First-principles data

DFT-PBEsol predicts that the band of the symmetric Si-C stretch of CH3 bonded to Si (one mode per cell) at the reacting site after the step O-H* + SiMe3(NMe2) → O-SiMe3* + HNMe2 on hydroxylated monoclinic ZrO2(001), with 7.5 bridging OH per nm² (1.1 nm² cell) (remark: not checked against measurements; the product may have lower forms) has an infrared intensity per cell for polarization perpendicular to the surface of 0.4 km/mol.

r2SCAN+rVV10 gives the band of the antisymmetric deformation of CH3 bonded to N (the lower in wavenumber of 2 such; 2 modes per cell) at the reacting site before the step SiMe3* → SiMe2* + Me* (earlier: SiMe3(NMe2) dissociates at its bond to NMe2) on clean Ru(0001) (1.0 nm² cell) (remark: not checked against measurements) an infrared intensity per cell for polarization perpendicular to the surface of 0.0 km/mol.